Calculated properties

a collision-limit estimate on r²SCAN-D4//PBE0-D3(BJ) run on gas-phase reaction Zn(OiPr)2 → Zn(OiPr) + OiPr (remark: not checked against measurements) finished: log10 of an upper bound on the high-pressure rate constant in s⁻¹ at 200 °C = -17.6, log10 of an upper bound on the high-pressure rate constant in s⁻¹ at 300 °C = -11.1, log10 of an upper bound on the high-pressure rate constant in s⁻¹ at 400 °C = -6.5
ωB97M-V/SMD//B3LYP-D4 run on splitting of the silicon model compound Si(OH)3-SiH3 at the Si-Si bond by HF in water, 6 further explicit waters, etchant at 1 mol/L, associative path (remark: this method missed its lab check) finished: E_elec(RC) rel. to isolated reactants = -51.3 kJ mol⁻¹, electronic energy of the first transition state (Si-F bond formation) relative to the separated reactants = -22.7 kJ mol⁻¹, electronic energy of the intermediate (IM, adduct) relative to the separated-reactant asymptote = -37.2 kJ mol⁻¹, electronic energy of the second transition state relative to the separated reactants (Si-Si breaks and H transfer) = 3.8 kJ/mol, electronic energy of the product complex relative to the isolated reactants = -178.7 kJ mol⁻¹
binary-encounter-Bethe (BEB) theory on Hartree-Fock orbitals with an ωB97M-V threshold run on gaseous TaH2Cl3, name: trichlorodihydridotantalum (remark: not checked against measurements; Hartree-Fock's electronic state may differ from DFT's) finished: peak electron-impact TICS = 13.6 Å², electron energy E_max at peak ionization cross section = 72 eV
HSE06 ΔSCF on r²SCAN geometries run on alpha-quartz silicon dioxide (P3_221, trigonal), interstitial oxygen next to phosphorus substituting for silicon (O_i–P_Si), charge -1, atom: P with 5 O at 1.58 to 1.69 Å and 1 Si at 2.61 Å, part of the defect (remark: such values missed their lab check, which had only other elements) finished: P 2p core-level binding energy shift relative to substitutional P on the Si site in charge state +1 = -3.41 eV
r²SCAN+rVV10 run on atomic H adsorbed on Ge(100)-(2×1), with one SH and one H on each dimer, and every SH on the same side of the row, coverage 0.78 per nm² (remark: not checked against measurements; a bond of the surface opens) finished: binding energy to the surface (negative if bound) = -1.53 eV, E_ads (vs. ½ H2) = 0.80 eV
harmonic transition-state theory on rev-vdW-DF2 run on the reaction Al(CH3)2Br* → Al(CH3)Br* + CH3* on Mo(111) (remark: this method missed its lab check on barriers) finished: log10 of the rate constant of the forward reaction in s⁻¹ at 200 °C = 7.4, log10 of the rate constant of the forward reaction in s⁻¹ at 300 °C = 8.3, log10 of the rate constant of the forward reaction in s⁻¹ at 400 °C = 8.9, log10 of the reverse reaction rate per site in s⁻¹ at unit coverages and 300 °C = 8.5, log10 of the reaction probability per gas-surface collision at 300 °C = 0.0
B3LYP-D4/C-PCM with no outer waters run on [Zn(C2H4NO2)(H2O)4]⁺ in aqueous solution, octahedral, singlet, ligand bound by 1 amine N and 1 carboxyl O; ligand, in any protonation state: glycinate finished: Zn–O coordination distance for the bound carboxyl group = 2.072 angstrom, bond distance between the zinc centre and the ligand's amine N atom = 2.111 angstrom, minimum Zn–O(H2O) bond distance = 2.142 angstrom, maximum Zn–O(water) bond length = 2.188 angstrom
rev-vdW-DF2 run on one W atom filling a single Si vacancy in the uppermost plane of the Ni/Si-terminated NiSi (111) facet, axes b < a < c (remark: this method missed its lab check on pure metals; a whole plane shifted sideways, so it may depend on the slab's size) finished: energy to replace one silicon atom with tungsten using the elemental solids as reservoirs = 2.89 eV, E_seg (vs. equivalent site 4.9 Å deep, negative when this site is preferred) = -0.10 eV
HSE06 hybrid DFT run on interstitial C atom close to the interface between SiO2 and 4H-SiC(1-100), 5.7 Å into the amorphous SiO2 from interface 1, bonded to 1 O + 1 Si at charge +2, bonded to 1 O + 2 Si at charge -2 (remark: one site in one model; one charge is only metastable; includes a wider rearrangement of the stack; this method missed its lab check) finished: trap energy E_T − E_V for the 0/-1 transition, with E_V of 4H-SiC = 3.50 eV, 0/-1 transition level below the CBM of 4H-SiC = -0.36 eV, 0/-1 trap level above the valence band edge of amorphous SiO2 = 5.80 eV, E_CBM(a-SiO2) − ε(0/-1) = 1.68 eV
r2SCAN meta-GGA run on tetragonal titanium trialuminide (TiAl3) (I4/mmm, tetragonal), vacancy-mediated migration of copper, on Al's site, paired with a vacancy of Al, rich limits set by the pure elements or spontaneous vacancies, ignoring other compounds (remark: this method missed its lab check; diffusion in real samples may be far faster) finished: Q with thermal equilibrium vacancies (Ti-rich limit) = 3.12 eV, Q with thermal equilibrium vacancies (Al-rich limit) = 3.69 eV
r²SCAN+rVV10 run on F-terminated bixbyite In2O3(111) (3.4 F nm⁻²), reaction In(PMe3)* + 3 F* → In vacancy + InF3(PMe3)(g) at a top In atom (originally bonded to 3 O and 3 F), 1.78 nm² cell (remark: not checked against measurements; a state may be metastable) finished: desorption energy of the etching product = 6.25 eV
scalar-relativistic MP2 run on an isolated pair of neutral He and Tl atoms, lowest electronic state found, relative to the separate atoms (remark: not checked against measurements; lacks spin-orbit coupling, which matters here) finished: potential energy of interaction with the atoms 0.6 Å apart = 163.4 eV, potential energy of interaction with the atoms 0.7 Å apart = 100.1 eV, potential energy of interaction with the atoms 0.8 Å apart = 63.70 eV, potential energy of interaction with the atoms 0.9 Å apart = 41.45 eV, potential energy of interaction with the atoms 1 Å apart = 27.34 eV, potential energy of interaction with the atoms 1.1 Å apart = 18.26 eV